## titanium chromium phosphide TiCrP (P-62m, #189), at 10 GPa
r2SCAN meta-GGA results
density of states N(E) averaged over approximately EF ± 0.2 eV: 0.458 states/eV per atom

## rock-salt niobium(III) nitride
r2SCAN meta-GGA results
density of states N(E) averaged over approximately EF ± 0.2 eV: 0.445 states/eV per atom
average Fermi velocity: 8.776 10⁵ m/s